Computed values

formula & space group & case & method & calculated band gap [eV] \\
\hline
W$_5$Ge$_3$ & #140 & shear strain of +1.5% between the [100] and [001] directions & DFT (r2SCAN) & 0.00 \\
In$_4$SiO$_8$ & #12 & in the Y$_4$SiO$_8$ lattice & hybrid DFT (HSE06) & 2.38 \\